DFT results

We ran PET-OMAD-S (machine-learned potential) on CdAl<sub>2</sub> in I4/mmm and found that its atomic volume is 18.1 Å3/atom.

When LiNa<sub>3</sub>Br<sub>2</sub>Cl<sub>2</sub> in Cmm2 is calculated with GGA-PBE, the G<sub>VRH</sub> is 3.58 GPa, the Young's modulus E in the Hill approximation is 10.02 GPa, the highest Γ-point phonon frequency of the simulation cell is 293.1 cm^-1, the ΔH<sub>mix</sub> relative to Na<sub>3</sub>LiBr<sub>4</sub> (P-43m) and Na<sub>3</sub>LiCl<sub>4</sub> (P-43m) is 2.893 meV per atom, the polycrystalline Poisson's ratio ν (Hill average) is 0.399 and the polycrystalline longitudinal sound velocity is 3.193 km s⁻¹.

When a freestanding sheet of ZrHfS<sub>4</sub> in P2/m (1L) is calculated with DFT-LDA, the electron affinity is 5.56 eV.

When the (001) facet of B1 AlN (film thickness 10.1 Å) is calculated with GGA-PBE, the electron affinity is 1.49 eV. As measured, AlN (P63mc) has an electron affinity of 1.9 eV.

We ran GGA-PBE on the (11-20) facet of LaRbCl<sub>4</sub> in R-3m (film thickness 10.2 Å) and found that its ionization potential is 6.85 eV.

When neutral antisite Ge on the Te sublattice (GeTe) in α-GeTe in R3m (Ge-rich case, periodic cell with 32 atoms) is calculated with GGA-PBE, the defect formation enthalpy ΔH<sub>f</sub> is 1.38 eV.

When Pb at the Ti position (PbTi) (site 2 of 2) in Ti<sub>2</sub>CaS<sub>4</sub> in P2/m (12.5% Pb substitution) is calculated with GGA-PBEsol, the density of states N(E) averaged over approximately E<sub>F</sub> ± 0.4 eV is 0.503 states/eV per atom.

When GeSiO<sub>4</sub> in P2<sub>1</sub> is calculated with GGA-PBEsol, the atomic volume is 14.7 Å3/atom.

When cubic Laves phase Al<sub>2</sub>Ca is calculated with GGA-PBEsol, the unit cell dimension a is 7.937 Å. Measurements on it find a = 8.02 Å (C15 Laves).

When a neutral W self-interstitial (W<sub>i</sub>) in MoWSe<sub>2</sub>Te<sub>2</sub> in P-6m2 (24-atom supercell, referenced to the pure elements) is calculated with DFT-LDA (remark: doubtful: it includes the strain energy of another functional's geometry), the defect formation enthalpy ΔH<sub>f</sub> is 3.89 eV.

When the (001) facet of Ti<sub>2</sub>HfN<sub>3</sub> in Immm (film thickness 4.6 Å) is calculated with GGA-PBEsol, the E<sub>vac</sub> − E<sub>F</sub> is 3.52 eV.

When RuTiCaSrO<sub>6</sub> in Pmmm is calculated with GGA-PBEsol, the mean Ca–neighbor distance (12 nearest neighbors) is 2.723 Å.